crystal & space group & system & method & remark & result \\
\hline
monoclinic SnC & C2/m & - & LDA & - & density of states N(E) averaged over approximately E$_{F}$ ± 0.4 eV 0.273 states/eV per atom \\
tetragonal Li$_{2}$AcBS$_{4}$ (100) & I-42m & d$_{slab}$ = 12.6 Å & MS0 & - & calculated VBM–CBM gap 2.5 eV \\
YPdNiIn & - & (110) film, about 9 Å thick, with Pb for the outermost In & optB88-vdW & - & workfunction 3.5 eV \\
monoclinic Ge$_{5}$Si$_{7}$ & Pm & neutral Si vacancy (V$_{\mathrm{Si}}$) (site 3 of 7), 24 atoms/cell & HSE06 & - & calculated energy separation between the highest filled and lowest empty states 0.000 eV \\
tetragonal Ru$_{3}$CoAl$_{4}$ (100) & I4/mmm & d$_{slab}$ = 6.2 Å & r2SCAN & - & density of states N(E) averaged over approximately E$_{F}$ ± 0.2 eV 0.505 states/eV per atom; spin polarization near E$_{F}$ -13.18 %; largest local magnetic moment (spin contribution) 1.721 Bohr magnetons \\
tetragonal CaMgIn & P4/nmm & - & PBEsol & - & atomic volume 27 Å^3/atom \\
tetragonal CaIn$_{2}$Te$_{4}$ & I422 & - & GAM & - & calculated VBM–CBM gap 0.9 eV \\
rhombohedral BaAu$_{2}$In & R-3m & La on the Ba site (La$_{\mathrm{Ba}}$), 1 out of 8 & HSE06 & doubtful: it includes the strain energy of another functional's geometry & substitution energy E$_{sub}$ 0.2 eV \\
layered hexagonal MgMoN$_{2}$ & - & Au on the Mg site (Au$_{\mathrm{Mg}}$), 1 out of 8 & r2SCAN+rVV10 & doubtful & total magnetic moment per cell 0.400 Bohr magnetons; largest local magnetic moment (spin contribution) 0.140 Bohr magnetons \\
Cu2O3 & Fdd2 & - & PBEsol & - & bulk modulus B 110 GPa \\
AuAl & Cmcm & In substituting for Al, 1 in 12 & PBEsol & doubtful & density of states N(E) averaged over approximately E$_{F}$ ± 0.4 eV 0.257 states/eV per atom \\
tetragonal Sr$_{4}$PbSe$_{5}$ (100) & I4/m & d$_{slab}$ = 19.6 Å & PBEsol+D3 & - & conduction band minimum below the vacuum level 2.1 eV \\
tetragonal Sr$_{2}$IrNiO$_{6}$ (100) & I4/m & d$_{slab}$ = 5.5 Å & PBEsol & - & density of states N(E) averaged over approximately E$_{F}$ ± 0.2 eV 0.402 states/eV per atom; spin polarization near E$_{F}$ 5.77 %; largest local magnetic moment (spin contribution) 0.769 Bohr magnetons \\
monoclinic Hf$_{3}$S$_{4}$Te$_{2}$ & C2/m & 2D form, 2 ML & LDA & - & workfunction 5.2 eV \\
trigonal Ba$_{3}$Zr$_{2}$PbO$_{9}$ & P-3m1 & - & mBEEF & - & CBM effective mass 0.61 m_0 \\
tetragonal LuScNb$_{2}$Si$_{2}$ & P4mm & - & HSE06 & - & density of states N(E) averaged over approximately E$_{F}$ ± 0.4 eV 0.632 states/eV per atom \\